Calculations on trigonal Ga3NPSb [P3m1] with PET-MAD-S 1.6 (machine-learned potential) yield an elastic stiffness coefficient c44 of 33.62 GPa, a νH of 0.325, a longitudinal sound speed in the polycrystalline material of 4.724 km/s, a transverse sound velocity vt of the polycrystalline aggregate of 2.405 km/s and an elastic Debye temperature θD of 297.4 K.

With MACE-MPA-0 (machine-learned potential), we obtain for rhombohedral ordered InSb0.2As0.8 [R3m] an elastic stiffness coefficient c44 of 16.15 GPa, a νH of 0.328, an estimated Vickers hardness (empirical correlation) of 2.826 GPa, a longitudinal sound speed in the polycrystalline material of 3.703 km/s, a transverse sound velocity vt of the polycrystalline aggregate of 1.873 km/s and an elastic Debye temperature θD of 199.0 K.

Calculations on B2 ScCu [Pm-3m] with PBE yield an elastic stiffness coefficient c44 of 48.14 GPa, a νH of 0.303, a longitudinal sound speed in the polycrystalline material of 5.222 km/s, a transverse sound velocity vt of the polycrystalline aggregate of 2.778 km/s and an elastic Debye temperature θD of 356.9 K.

With PBEsol, we obtain for cubic niobium phosphide (NbP) [Fm-3m] an elastic stiffness coefficient c44 of 43.43 GPa, a νH of 0.305, a longitudinal sound speed in the polycrystalline material of 6.746 km/s, a transverse sound velocity vt of the polycrystalline aggregate of 3.572 km/s and an elastic Debye temperature θD of 473.5 K.

Calculations on tetragonal ordered Ga0.75In0.25N [I4/mmm] with PET-OMAD-S (machine-learned potential) yield an elastic stiffness coefficient c44 of 163.9 GPa, a νH of 0.256, a longitudinal sound speed in the polycrystalline material of 6.944 km/s, a transverse sound velocity vt of the polycrystalline aggregate of 3.975 km/s and an elastic Debye temperature θD of 604.0 K.

Calculations on rhombohedral magnesium tin nitride (MgSnN2) [R3m] with MACE-MPA-0 (machine-learned potential) yield an elastic stiffness coefficient c44 of 46.55 GPa.

Calculations on tetragonal intermetallic SmRh2InBi [I4mm] with PET-OMat-S (machine-learned potential) yield an elastic stiffness coefficient c44 of 14.74 GPa, a νH of 0.388, a longitudinal sound speed in the polycrystalline material of 2.980 km/s, a transverse sound velocity vt of the polycrystalline aggregate of 1.276 km/s and an elastic Debye temperature θD of 151.0 K.

With PET-OMAD-S+D3(BJ) (machine-learned potential), we obtain for trigonal Sn3S5Se [P3m1] an elastic stiffness coefficient c44 of 16.12 GPa and a νH of 0.260.

With SevenNet-0 (machine-learned potential), we obtain for tetragonal Nb4CN2 [I4/mmm] an elastic stiffness coefficient c44 of 57.98 GPa.

Calculations on trigonal intermetallic CoPdFe [P-3m1] with MACE-MPA-0 (machine-learned potential) yield an elastic stiffness coefficient c44 of 58.12 GPa, a νH of 0.324, a longitudinal sound speed in the polycrystalline material of 5.170 km/s, a transverse sound velocity vt of the polycrystalline aggregate of 2.641 km/s and an elastic Debye temperature θD of 374.3 K.

Calculations on hexagonal niobium molybdenum nitride (NbMo3N4) [P-6m2] with PET-MAD-S 1.6 (machine-learned potential) yield an elastic stiffness coefficient c44 of 193.7 GPa.

Calculations on trigonal zirconium diselenide (ZrSe2) [P-3m1] with LDA yield an elastic stiffness coefficient c44 of 13.74 GPa and a νH of 0.211.